When tausonite (STO) (under +4.5% shear between [001] and [110]) is calculated with DFT (r2SCAN) (remark: doubtful: two programs disagree under PBEsol), the hole conductivity effective mass (directional harmonic mean) is 1.174 m_0. We ran PBEsol+D3(BJ)-ATM on ordered Ga₁.₅Al₁.₅P₂N (#156) (ε_biax = -3.6% in the (112̄0) plane) and found that its E(ε) − E(0) is 31.05 meV per atom and its mean in-plane normal stress in the tension-positive convention is -8.589 GPa. We ran hybrid DFT (HSE06) on ordered CsAl₀.₅Ga₀.₅S₂ (#5) and found that its theoretical Eg is 4.27 eV. When ZnAs2F12 (P-1) (at 6 GPa) is calculated with HSE06+D3(BJ), the theoretical smallest direct gap is 7.190 eV. When Y2CuAgSe4 (C2/m) (C2/m order with 0% unlike pairs) is calculated with MACE-MPA-0 (machine-learned potential), the E_f is -1.21 eV/atom. When Fe7 W6 (#166) is calculated with PET-OMat-S (machine-learned potential), the E_f is -0.03 eV/atom. We ran DFT (r2SCAN) on Br5 P1 Sr4 (#12) and found that its electron effective mass is 0.53 m_0. We ran DFT (PBEsol) on Cd8 O2 S3 Se1 Te2 (#25) and found that its theoretical Eg is 0.00 eV. When Cd1 F6 Mn1 Pb1 (#149) is calculated with rSCAN, the net spin moment is 0.56 μB per atom. We ran DFT (r2SCAN) on gamma′-tetracobalt nitride and found that its theoretical Eg is 0.00 eV. When Mo3 Ti1 (#166) (ε_biax = +3% in the (112̄0) plane) is calculated with EAM (force field), the volume per atom is 16.6 Å³ per atom. When C₁₂H₁₂Br₁₂ (#2) is calculated with optPBE-vdW (remark: doubtful: it includes the strain energy of another functional's geometry), the E_f is -0.10 eV/atom.